Simulation summary

[transition-state theory on r2SCAN+rVV10] bare Ru(0001) slab, AlCl3 adsorbed on a full inhibitor layer of (dimethylamino)trimethylsilane (bound by SiMe3(NMe2) → SiC5H14N* + ½ H2; 1.9 per nm²), less one molecule per cell,, surface cell area 1.57 nm², p = 10 Pa (remark: not checked against measurements; with estimated vibrations): log10 of the equilibrium site occupancy (fraction of sites) by the intact molecule at 250 °C, neglecting reactions = 0.0
[r2SCAN+rVV10] MeSO3H adsorbed on dried amorphous SiO2, with strained, exposed Si and 1.4 free OH per nm², molecularly adsorbed at 0.69 per nm² (remark: one small patch, and a learned potential made the glass; the surface is metastable, as it has a lower form; at best metastable, as a reacted form is lower in r2SCAN+rVV10): deformation energy of the surface = 1.23 eV, adsorbate strain energy (distortion/interaction analysis) = 0.63 eV, adsorbate-surface interaction energy relative to the deformed fragments = -3.19 eV, nonlocal correlation contribution to the adsorption energy (dispersion) = -0.32 eV
[PBEsol (partly with r2SCAN force constants) + T-matrix and Boltzmann transport] magnesium oxide (MgO), H interstitial defect (H_i), 1×10²⁰ cm⁻³ of defects in the +1 charge state, neglecting phonon-carrier scattering (remark: the same calculation in r2SCAN missed its lab check on dopants that give free carriers; the defect's scattering is probably a little low): drop in κ_lat at T = 300 K = 22 %, thermal resistivity increment ΔW (300 K) = 5.1 m K/kW
[B3LYP-D4/C-PCM] first transition state in the aqueous oxidation of the Ge-H bond of GeF3-H by H2O2, 3 further explicit waters, etchant at 1 mol/L, multistep oxidation; at this point: 2 Ge-O bonds form: distance between the central Ge and the leaving H = 1.518 angstrom, imaginary frequency (absolute value) = 95 cm^-1, forming Ge–O bond distance = 2.590 angstrom, attack angle relative to the bond to the leaving group = 178 °
[HSE06 ΔSCF on r2SCAN+rVV10 geometries] hydroxylated β-Ga2O3(010) surface with 5.8 terminal and 5.8 bridging OH groups per nm², Hf atom (in Cl3Hf; bonded to 3 Cl, and to 3 O of the surface) of the adsorbed product of the step O-H* + HfCl4 → O-HfCl3* + HCl, surface concentration Γ = 0.73 nm⁻² (remark: its lab check passed, but had no case like this; its calibration, in a metal, may not carry over; the product may have lower forms; less sure for a transition metal in a compound): binding energy Eb of the hafnium 4f7/2 level with respect to the vacuum level of the surface without adsorbates (calibrated to one measured line) = 22.43 eV
[LAK on r2SCAN geometries] amorphous InZnO_x (In/Zn = 1/2), O atom (bonded to 1 In and 2 Zn; 3.97 Å from the defect) at an O vacancy holding one H (charge -1; as H on metal; the missing O was bonded to 1 In and 2 Zn; nearest metals Zn at 1.8 Å, Zn at 2.0 Å, In at 2.2 Å, In at 3.2 Å and Zn at 3.3 Å) (remark: such values missed their lab check; a learned potential made the glass; it may ionize in a larger cell; metals trap two of the electrons, and in HSE06 such forms are almost never as stable as charge +1): ¹⁷O quadrupole coupling C_Q (eQV_zz/h) = 3.98 MHz
[ωB97M-V//ωB97X-D3(BJ)] the gas-phase dissociative ionization e⁻ + TaF5(SMe2) → TaF5 + Me2S⁺ + 2 e⁻ (remark: not checked against measurements): thermodynamic threshold energy at 0 K = 9.57 eV
[r²SCAN] rutile SnO2 (P42/mnm), Sb on Sn's site next to a vacancy of O, charge +1 (remark: the vacancy's electrons may be shared out unevenly): Bader charge of one O atom 2.2 Å from the defect center = -1.26 e, average Bader charge of 2 O atoms 2.4 Å from the defect center = -1.28 e, Bader charge of one O atom 2.5 Å from the defect center = -1.28 e, Bader charge of one Sn atom 2.6 Å from the defect center = 2.42 e, Bader charge of one Sn atom 2.9 Å from the defect center = 2.43 e, average Bader charge of 3 O atoms 3.0 Å from the defect center = -1.27 e